Computed values

Within rVV10, C4H12P10S8 (P-1) is found to have a mean electron effective mass of 1.19 m_e.
Within r2SCAN, Cs2Rb2KCuAs2 (R-3m, rhombohedral) is found to have a mean electron effective mass of 0.23 m_e.
Within HSE06+D3, WS2 (tungsten sulfide) (P-6m2, hexagonal) (external pressure of 3 GPa) is found to have a mean electron effective mass of 0.52 m_e.
Within HSE06, NiPtO4 (nickel platinum oxide) (P-3m1, trigonal) (-3% strain along [0001], no Poisson relaxation) is found to have a mean electron effective mass of 1.09 m_e.
NaK5P2 (sodium potassium phosphide) (P3m1, trigonal) was studied in r2SCAN-L, where its mean electron effective mass equals 0.15 m_e.
Li2Ba2BiSb (lithium barium bismuth antimonide) (Imma, orthorhombic) ((001)-plane biaxial strain: +2%) was studied in PBEsol (remark: doubtful: the gap is so narrow that the bands may be inverted), where its mean electron effective mass equals 0.55 m_e.
Within HSE06, Mo3Se2S2Te2 (Cm, monoclinic) (external pressure of 1.5 GPa) (remark: doubtful) is found to have a mean electron effective mass of 0.58 m_e.
Within r2SCAN, Ca4TiN4 (calcium titanium nitride) (P-1, triclinic) (uniaxially strained by -2% along [001]) is found to have a mean electron effective mass of 0.55 m_e.
Ba2TlPCl2 (P-6m2, hexagonal) ((0001) biaxial strain, ε∥ = +4.5%, ε⊥ = 0) was studied in MS2, where its mean electron effective mass equals 0.43 m_e.
C4H10N2O4 (Pccn, orthorhombic) ((010)-plane biaxial strain: -1%) was studied in HISS, where its mean electron effective mass equals 2.82 m_e.
Within LDA, BiN2F5 (Immm) is found to have a mean electron effective mass of 2.01 m_e.
Within HSE06, SrRuTeO6 (P312, trigonal) (remark: doubtful) is found to have a mean electron effective mass of 2.56 m_e.